DFT results

orthorhombic V₂TiC₂ (010) (Immm), 8.0 Å film / MS-PBEl / density of states N(E) averaged over approximately E_F ± 0.2 eV: 0.537 states/eV per atom
tetragonal InTlF₃ (100) (I4/mmm), 6.5 Å film / r2SCAN+SOC / surface energy σ: 0.35 J/m2
cubic GaNa₂KH₆ (Fm-3m) / PBEsol+D3(BJ) / calculated energy band gap: 1.17 eV
triclinic YCs₃F₆ (P-1), substitutional Se impurity at the F site (site 1 of 3), 1 in 18 / HSE06 / calculated widest band gap in the vicinity of the Fermi level: 3.158 eV / calculated occupied-unoccupied gap: 1.853 eV / total spin magnetic moment of the cell: 1 Bohr magnetons / largest local magnetic moment (spin contribution): 0.739 Bohr magnetons
tetragonal Zn₂RuZr₃ (P4/mmm) / PBEsol / C33: 165.4 GPa / C44: 61.10 GPa / ν (Hill average): 0.338 / longitudinal wave speed c_L in a polycrystal: 5.072 km/s / S-wave velocity of the polycrystalline material: 2.509 km/s / Debye temperature (elastic): 322.9 K
Y3Ni2Au2 (P-1) / HSE06 / density of states N(E) averaged over approximately E_F ± 0.4 eV: 0.477 states/eV per atom
tetragonal In₅Ni₂Zr (100) (I4/mmm), 10.8 Å film / mBEEF (remark: doubtful: it includes the strain energy of another functional's geometry) / surface energy σ: 1.03 J/m2
wurtzite-derived Mg₂PN₃, substitutional Ag impurity at the Mg site, 1 in 16 / LDA / total spin magnetic moment of the cell: 0.998 Bohr magnetons / largest local magnetic moment (spin contribution): 0.241 Bohr magnetons
TiAuIn2 (P4/mmm), neutral Ti vacancy, 32-atom cell / v2-sregTM / density of states N(E) averaged over approximately E_F ± 0.4 eV: 0.562 states/eV per atom
tetragonal Al₇AuLa₂ (P4mm) / PBEsol / density of states N(E) averaged over approximately E_F ± 0.4 eV: 0.404 states/eV per atom
orthorhombic copper(I) dicyanamide (Cmcm), substitutional Fe impurity at the Cu site, 1 in 6 / rev-vdW-DF2 / calculated widest band gap in the vicinity of the Fermi level: 0.648 eV / calculated occupied-unoccupied gap: 0.525 eV
MgSbSe2Br, (110) film, about 11 Å thick (on the ordered crystal's own axes) / PBEsol / EA: 4.18 eV
tetragonal Ni₃Pd₂PtFe₄ (110) (P4mm), 5.5 Å film / r²SCAN / net magnetization: 1.58 μB/atom
trigonal Pt₄HfSe₁₀ (P-3m1), neutral Se monovacancy (site 1 of 5), 45-atom cell, from the pure elements / HSE06+D3(BJ) (remark: doubtful: it includes the strain energy of another functional's geometry) / ΔE_f: 2.64 eV
cubic Fe₁₃Ge₃ (Pm-3m), substitutional Bi impurity at the Fe site (site 2 of 4), 1 in 26 / PBEsol / energy of substitution: 1.81 eV
monoclinic cobalt ditelluride (C2/m) / LDA / density of states N(E) averaged over approximately E_F ± 0.2 eV: 0.463 states/eV per atom
orthorhombic SnTiS₄ (Imma) / r²SCAN / calculated energy band gap: 0.31 eV
Au2Bi3 (P63/mmc), neutral H interstitial, 30-atom cell, Au-rich / r2SCAN+SOC (remark: doubtful: it includes the strain energy of another functional's geometry) / ΔE_f: 0.79 eV
tetragonal Ni₂YLa₂B₂N₃ (I4/mmm), substitutional S impurity at the N site (next to 1 B), 1 in 15 / LDA (remark: doubtful: it includes the strain energy of another functional's geometry) / energy of substitution: 1.57 eV
cubic AlCuNiZr (110) (F-43m), 4.3 Å film / r²SCAN / E_vac − E_VBM: 4.02 eV
Pd2AuGa2 (P4/mbm) / r²SCAN / density of states N(E) averaged over approximately E_F ± 0.4 eV: 0.286 states/eV per atom
triclinic Al₃CaGe (P1) / PBEsol+D3 / density of states N(E) averaged over approximately E_F ± 0.4 eV: 0.418 states/eV per atom
rhombohedral AgPt₂Mg₄ (R-3m) / r²SCAN / lattice parameter along the a axis: 4.510 Å / lattice parameter c: 21.45 Å / crystal density: 7.848 g/cc / avg. NN distance r_NN: 2.685 Å / shortest interatomic distance d_min: 2.663 Å
orthorhombic VCa₃N₃ (Cmcm) / PBEsol / enthalpy of formation: -1.15 eV/atom
trigonal La₂S₂Po (P-3m1), substitutional Bi impurity at the Po site, 1 in 6 / r²SCAN / total spin magnetic moment of the cell: 1 Bohr magnetons / largest local magnetic moment (spin contribution): 0.295 Bohr magnetons
DyCo2Si2 (I4/mmm), (100) surface, 3.8 Å film / r²SCAN (remark: doubtful: the cell isn't fully relaxed) / density of states N(E) averaged over approximately E_F ± 0.2 eV: 1.161 states/eV per atom / near-E_F spin polarization: -47.39 % / largest local magnetic moment (spin contribution): 4.624 Bohr magnetons
FeNi2 (I4/mmm), (110) surface, 8.7 Å film / EAM (force field) / surface energy σ: 1.88 J/m2
trigonal Ga₂Pt₂ScCa (11-20) (P-3m1), 6.6 Å film / HSE06 (remark: doubtful: it includes the strain energy of another functional's geometry) / surface energy σ: 1.41 J/m2
Hg2NbF6 (P-31m), neutral Nb-on-Hg antisite, 27-atom cell, from the pure elements / PBEsol (remark: doubtful: the cell isn't fully relaxed) / ΔE_f: 2.73 eV
tetragonal ordered Mg₀.₅Zn₀.₅SiP₂ (I-4), substitutional In impurity at the Zn site, 1 in 5 / PBEsol / calculated widest band gap in the vicinity of the Fermi level: 1.157 eV / calculated occupied-unoccupied gap: 0.000 eV
tetragonal Bi₂Sr₄S (I4/mmm) / PBEsol / enthalpy of formation: -1.23 eV/atom
monoclinic potassium tetrafluoromanganate(III) (P2₁/c), (010) facet, 7.7 Å film / PBEsol+DMFT / maximum long-time d-shell magnetic moment in the paramagnetic phase: 3.922 Bohr magnetons / largest instantaneous d-shell magnetic moment: 3.975 Bohr magnetons